Compound, Space group, System, Functional, Remark, Result
Sr4N2ClI, R-3m, -, PBEsol, -, bulk modulus 50 GPa
MnSeF, "P3m1, no. 156", -, r2SCAN+rVV10, -, density of states within about 0.2 eV of the Fermi level 0.324 states/eV per atom; mean Fermi velocity 3.210 10⁵ m/s; spin polarisation near the Fermi level 99.99 %; largest spin moment on one atom 3.991 μB
phi-AgIn2, "I4/mcm, no. 140", -, r2SCAN, -, density of states within about 0.2 eV of the Fermi level 0.381 states/eV per atom
ordered Ga0.5Al0.5N, "Pmn21, no. 31", (001) in-plane biaxial strain of -3%, PET-OMat-S (machine-learned potential), -, "energy relative to the unstrained cell 28.69 meV/atom; mean in-plane stress, positive in tension -14.35 GPa"
Ti8Fe3Ni, "P422, no. 89", -, r2SCAN, without LO-TO splitting, highest zone-center phonon frequency 338 cm⁻¹
GaSbNP, "P3m1, no. 156", -, HISS, without LO-TO splitting, highest zone-center phonon frequency 631 cm⁻¹
La2Br4ICl, Amm2, at 4 GPa, r2SCAN+D4, -, static dielectric constant 9
Na2PbZnF6, "Fm-3m, no. 225", -, r2SCAN, -, formation energy -2.5 eV per atom
LaZn2Al2, P4/mmm, on the lattice of SrZn2Al2, r2SCAN, -, "density of states within about 0.2 eV of the Fermi level 0.268 states/eV per atom; Drude plasma energy (mean over directions) 4.372 eV; Drude plasma energy (in the basal plane) 4.639 eV; Drude plasma energy (along c) 3.781 eV; resistivity times mean free path, ρλ (mean over directions) 20.16 10⁻¹⁶ Ω m²; resistivity times mean free path, ρλ (in the basal plane) 17.96 10⁻¹⁶ Ω m²"
ZrTi2O, "Cmmm, no. 65", -, r2SCAN, -, lowest optical phonon at the zone centre (negative if imaginary) 176.0 cm⁻¹
cubic Ba2BiTaO6, "Fm-3m, no. 225", -, PBEsol, -, volume 16 Å³ per atom
tungstenite (tungsten disulphide), "P63/mmc, no. 194", -, rev-vdW-DF2, -, lowest optical phonon at the zone centre (negative if imaginary) 20.49 cm⁻¹